Computed values

At the DFT (r2SCAN) level, ScZrCu<sub>2</sub> (space group P4/mmm, #123) shows an electrons per atom (filled shells, Sc 3d) of 1.9, a band centre from the Fermi level (filled shells, Sc 3d) of -1.95 eV, an electrons per atom (filled shells, Zr 4d) of 3.3, a band centre from the Fermi level (filled shells, Zr 4d) of -1.98 eV, an electrons per atom (filled shells, Cu 3d) of 9.7 and a band centre from the Fermi level (filled shells, Cu 3d) of -3.39 eV.
At the DFT (r2SCAN) level, CaLaIr4Si4 (space group P4/mmm) shows a states at Fermi level with spin-orbit coupling of 0.32 per eV per atom and a cohesive energy with spin-orbit coupling of 6.06 eV/atom.
At the DFT (r2SCAN) level, Sc4Ni2PdAu (space group R-3m) shows a mean Bader basin volume (Sc) of 10.9 Å³, a mean Bader basin volume (Ni) of 20.7 Å³, a mean Bader basin volume (Pd) of 25.0 Å³ and a mean Bader basin volume (Au) of 27.8 Å³.
At the r²SCAN+U level, Ag<sub>2</sub>NiRhO<sub>4</sub> (space group P2/m, #10) shows a states at the Fermi level of 0.40 per eV per atom.
According to r²SCAN+rVV10, C6O2F4 (space group P21/c) has a gap slope with pressure of -61.8 meV/GPa, a calculated gap slope with log volume of 0.92 eV, a calculated least direct gap slope with log volume of 0.82 eV and a hydrostatic bulk modulus of 14.9 GPa.
According to r²SCAN+SOC, Ga<sub>2</sub>ZrBr<sub>4</sub>Cl<sub>2</sub> (space group C2/m, #12) has a valence spin splitting of 0.00 meV, a valence spin splitting coefficient α of 0.00 eV Å, a conduction spin splitting of 0.00 meV and a conduction spin splitting coefficient α of 0.00 eV Å.
At the r²SCAN+rVV10 level, C<sub>21</sub>H<sub>36</sub>O<sub>8</sub> (space group P1, #1) shows an electron density of states mass of 9.6 m_e, an effective density of conduction states at 300 K of 7.5e+20 per cm³, a distance to the next conduction band of 0.16 eV, a hole density of states mass of 18 m_e, an effective density of valence states at 300 K of 1.9e+21 per cm³ and a distance to the next valence band of 0.41 eV.
According to DFT (r2SCAN), Hf<sub>4</sub>Co<sub>4</sub>Si<sub>7</sub> (space group I4/mmm, #139) has a reflectance (450 nm) of 45 %, a reflectance (550 nm) of 45 %, a reflectance (633 nm) of 47 % and a reflectance (650 nm) of 47 %.